Computed values

Cs3Bi2CuS5 (space group R3m) was studied in r²SCANh, where its formation enthalpy equals -0.87 eV/atom.